Q: What does HSE06+SOC give for holes in Na2W4O13 (space group C2/m)?
A: The (S²σ/τ)_max at room temperature is 10 ×10¹⁰ W/(m K² s), the (S²σ/τ)_max at T = 600 K is 20 ×10¹⁰ W/(m K² s) and the (S²σ/τ)_max at T = 900 K is 28 ×10¹⁰ W/(m K² s).

Q: What does r²SCAN give for ScZn2 (space group P63/mmc)?
A: The rms Fermi velocity is 0.29 ×10⁶ m/s, the logarithmic moment ωln of the Eliashberg function is 17 meV, the λ-weighted rms phonon frequency √⟨ω²⟩ is 19 meV, the product λ⟨ω²⟩ of electron-phonon coupling strength and mean-square phonon energy is 160 meV², the λ-weighted median phonon energy is 18 meV and the ħω_max is 32 meV.